First-principles data

We ran BEEF-vdW on substitutional magnesium on the silver site (MgAg) in AgInGa5 intermetallic (space group P4/mmm) (1 out of 8) (remark: doubtful: it includes the strain energy of another functional's geometry) and found that its substitution energy is -0.48 eV.

We ran r²SCAN on substitutional manganese on the chromium site (MnCr) (site 2 of 2) in Cr2WMoC4 (chromium tungsten molybdenum carbide) (space group Pmm2) (1 out of 8) and found that its substitution energy is 0.38 eV.

When the (001) surface of LaNiCu2 intermetallic (space group P-1) (thickness t = 12.0 Å) is calculated with r²SCAN+rVV10, the density of states within about 0.2 eV of the Fermi level is 0.571 states/eV per atom.

We ran r²SCAN+D3(BJ) on the (11-20) surface of Ti3VCN3 (space group R3m) (4.4 Å film) and found that its work function is 3.48 eV.

We ran PBEsol on Sc3MgO (scandium magnesium oxide) (space group Pm-3m) and found that its Poisson's ratio (Hill average) is 0.206, its longitudinal speed of sound in a polycrystal is 7.363 km/s, its transverse speed of sound in a polycrystal is 4.478 km/s and its elastic Debye temperature is 567.0 K.

We ran PET-MAD-S 1.6 (machine-learned potential) on the (10-10) surface of HfRhAs (hafnium rhodium arsenide) (space group P-62m) (thickness t = 5.7 Å) and found that its surface energy is 2.07 J/m².

When the (110) surface of SrPbSe2 (space group P4/mmm) (15.4 Å film) is calculated with LDA, the calculated band gap is 0.89 eV.

We ran r²SCAN+D4 on a neutral P vacancy (next to 1 Al, 1 Ga and 2 In) in InGa2Al2P5 (space group Cm) (30-atom cell, from the pure elements) (remark: doubtful: it includes the strain energy of another functional's geometry) and found that its formation energy is 3.22 eV.

We ran rVV10 on substitutional germanium on the silicon site (GeSi) in SrSiO3 (space group Pm-3m) (1 out of 8) and found that its calculated widest gap near the Fermi level is 2.240 eV and its calculated gap between filled and empty levels is 2.240 eV.

When a neutral hafnium vacancy defect (VHf) in HfZr2MoN4 (hafnium zirconium molybdenum nitride) (space group P3m1) (supercell of 32 atoms) is calculated with HSE06, the density of states within about 0.4 eV of the Fermi level is 0.325 states/eV per atom.

When substitutional lead on the phosphorus site (PbP) (4-fold site) in Sr2Zn2P3 (strontium zinc phosphide) (space group P-1) (1 out of 12) is calculated with PBEsol+D3 (remark: doubtful: it includes the strain energy of another functional's geometry), the substitution energy is 2.48 eV.

We ran PBEsol on Y2IrGe (yttrium iridium germanide) (space group P21/m) and found that its lowest optical phonon at the zone centre (negative if imaginary) is 63.55 cm⁻¹.

We ran SCAN+rVV10 on the (10-10) surface of Sr2CdO3 (strontium cadmium oxide) (space group P-3m1) (thickness t = 12.3 Å) (remark: doubtful: it includes the strain energy of another functional's geometry) and found that its surface energy is 1.55 J/m².

When the (010) surface of MoCoNi2Si5 (space group Imm2) (3.8 Å film) is calculated with r²SCAN, the mean distance to the nearest neighbour is 2.257 Å, the distance between the film's outermost nuclei is 2.693 Å and the shortest distance between two atoms is 2.191 Å.

We ran PBEsol on the (110) surface of CaY8 (space group I4/mmm) (15.0 Å film) and found that its surface energy is 1.14 J/m².

We ran HSEsol on a film with its surfaces parallel to the (110) planes of YZrZn2 intermetallic (≈7-Å-thick layer, indices in the ordered crystal's lattice basis) and found that its density of states within about 0.2 eV of the Fermi level is 0.855 states/eV per atom.